First-principles data

1. zinc blende ZnSe [F-43m, No. 216]: sX-LDA calculated band gap 2.3 eV; vs observed: band gap 2.67 eV (300 K, direct)
2. LiClF2 [P63/mmc, No. 194]: hybrid DFT (HSE06) calculated band gap 3.6 eV
3. strontium metavanadate (SrV2O6) [C2/m, No. 12]: vdW-DF3-opt2 (remark: doubtful: it relaxed to a cell whose proportions differ from the given one's by over 8%; without LO-TO splitting) highest zone-center phonon 973 cm⁻¹
4. Na2BiInS4 [P2/m]: DFT (LDA) (remark: doubtful: it includes the strain energy of another functional's geometry) formation energy -0.9 eV per atom
5. AlPSiS [P3m1, No. 156]: r²SCAN+D3(BJ) calculated band gap 1.2 eV
6. HgCd5Se2Te4 [P3m1, No. 156]: PET-OMat-S (machine-learned potential) shear modulus (Hill average) 13.72 GPa, Young's modulus (Hill average) 36.58 GPa, elastic constant C11 55.72 GPa, elastic constant C12 29.83 GPa, elastic constant C13 23.47 GPa, elastic constant C33 62.90 GPa
7. Ru2Al3 [I4/mmm, No. 139], +3.38% shear, axes [100] and [001]: hybrid DFT (HSE06) calculated band gap 0.0 eV
8. Sr3TiAl2O9 [P-3m1], -1% biaxial strain in the (0001) plane: DFT (PBEsol) volume 11 Å³ per atom
9. InYAl [P63/mmc, No. 194]: hybrid DFT (HSE06) lowest optical phonon at the zone centre (negative if imaginary) 52.29 cm⁻¹
10. Co2Ni3Ag [P4/mmm, No. 123]: DFT (r2SCAN) lattice constant a 2.572 Å, lattice constant c 10.68 Å, density 9.448 g/cm³, mean distance to the nearest neighbour 2.452 Å, mean distance from Ag to its 12 nearest neighbours 2.689 Å
11. ordered AgMgInTe0.5Se2.5 [P1, No. 1]: mBEEF calculated smallest direct gap 0.792 eV
12. ScZrGa [P4/nmm]: hybrid DFT (HSE06) formation energy -0.4 eV per atom
13. TiSi2C3 [P3m1]: hybrid DFT (HSE06) calculated smallest direct gap 2.040 eV
14. Rh2PtInB [P4/mmm]: DFT (r2SCAN) density 12.29 g/cm³, mean distance to the nearest neighbour 2.243 Å, lattice constant a 4.142 Å, lattice constant c 4.146 Å, mean distance from the Pt site to its 2 nearest neighbours 2.073 Å
15. SrMn2C2 [I4/mmm, No. 139]: hybrid DFT (HSE06) (remark: without LO-TO splitting) highest zone-center phonon 549 cm⁻¹
16. La2LuY3Bi6 [C2/m, No. 12]: HISS volume 33 Å³ per atom